Calculated properties

| Compound | Case | Functional | Remark | Recoil atom displacement after 28 fs [Å] | Recoil atom displacement after 42.11 fs [Å] | Recoil atom displacement after 63.14 fs [Å] | Recoil atom displacement after 95 fs [Å] | Recoil atom displacement after 141.18 fs [Å] | Recoil atom displacement after 210.24 fs [Å] |
|---|---|---|---|---|---|---|---|---|---|
| HfO2 | recoiling O atom, monoclinic baddeleyite structure, axes a < b < c, β = 99°, bonded to 3 Hf, 192-atom cell at 0 K, kicked about 3° off [001], 69° from pointing at a bonded neighbour, on a line that passes 1.0 Å from the O atom 2.6 Å ahead, one trajectory after a recoil of 24.8 eV | r2SCAN molecular dynamics | may be off, as a trajectory didn't conserve energy well | 3.26 | 4.13 | 4.67 | 4.31 | 4.47 | 4.16 |